According to DFT (LDA), Sn4Ge4S3Se5 [Pm] has a calculated widest DOS gap near the Fermi level EF of 0.784 eV and a calculated HOMO-LUMO energy gap ΔEHL of 0.784 eV.
At the DFT (r2SCAN) level, the (010) facet of W-Co-Pt compound WCo5Pt6 [Cmmm] (5.7 Å thick film) shows an electronic density of states near the Fermi level (within about 0.2 eV) of 0.754 states/eV per atom, an electron spin polarization in an energy window around EF of -48.75 % and a largest single-site spin moment (m_max) of 2.157 μ_B.
At the DFT (r2SCAN) level, cobalt nickel silicide (CoNi2Si3) [P2_1/m] shows an average distance between Ni and its 6 nearest neighbours of 2.359 Å.
At the r2SCAN+D4 level, the (010) surface of Na2TlAs [P21/m] (6.8 Å film) shows a calculated Eg of 0.90 eV.
According to DFT (r2SCAN), the Mg-V-Rh compound Mg3VRh4 [P4/mmm] has an electronic density of states near the Fermi level (within about 0.4 eV) of 0.606 states/eV per atom, an electron spin polarization in an energy window around EF of 29.21 % and a largest single-site spin moment (m_max) of 0.644 μ_B.
At the hybrid DFT (HSE06) level, calcium fluoride (CaF2) [P4_2/mnm] shows a cell parameter a of 5.198 Å, a unit-cell parameter c of 3.567 Å, a theoretical density of 2.691 g/cm^3, an average distance from each atom to its closest neighbor of 2.260 Å and an average distance between Ca and its 6 nearest neighbours of 2.271 Å. Measurements on CaF2 (fluorite, Fm-3m) find a density of 3.2 g/cm³ (specific gravity).
At the DFT (r2SCAN) level, a neutral Na vacancy (site 1 of 2) in Na2PbMnCl6 [R3] (30-atom cell, from the pure elements) shows a formation energy of 3.96 eV.
At the BLYP level, the (001) facet of Mn-Ir compound MnIr4 [I4/m] (5.7 Å thick film) (remark: not the ground state) shows an electronic density of states near the Fermi level (within about 0.2 eV) of 1.339 states/eV per atom, an electron spin polarization in an energy window around EF of 11.78 % and a largest single-site spin moment (m_max) of 3.697 μ_B.
According to r2SCAN+rVV10, Br replacing S (site 3 of 3) in In2Sb2S3Te3 [R3m] (1 out of 12) has a ΔE_sub of 0.03 eV.
At the MACE-MPA-0 (machine-learned potential) level, LaScTi2O6 [R3] shows a formation energy per atom of -3.26 eV/atom.
According to DFT (PBEsol), the (100) facet of lead tin sulfide (PbSn4S5) [I4] (13.7 Å thick film) has a surface formation energy of 0.27 J/m2.
At the DFT (PBEsol) level, a neutral vacancy on the N sublattice in PbCuK2N6O12 [Fmmm] (44-atom supercell, referenced to the pure elements) shows a formation energy of 1.38 eV.
At the PBEsol+SOC level, the (001) facet of cerium silver silicide (CeAgSi2) [Cmcm] (6.2 Å thick film) shows an electronic density of states near the Fermi level (within about 0.2 eV) of 2.224 states/eV per atom, a largest single-site spin moment (m_max) of 0.711 μ_B and a maximum absolute local orbital moment of 0.690 μ_B.
According to PET-OMat-S (machine-learned potential), the V-Co-Al compound VCo4Al5 [P4/mmm] has a formation energy per atom of -0.52 eV/atom.
According to DFT (LDA), Pb replacing Ga in GaV2C MAX phase (1 out of 8) has an electronic density of states near the Fermi level (within about 0.4 eV) of 0.627 states/eV per atom.
At the hybrid DFT (HSE06) level, the (11-20) facet of Sr-Cu compound SrCu [R-3m] (6.4 Å thick film) (remark: doubtful: it includes the strain energy of another functional's geometry) shows a surface formation energy of 0.59 J/m2.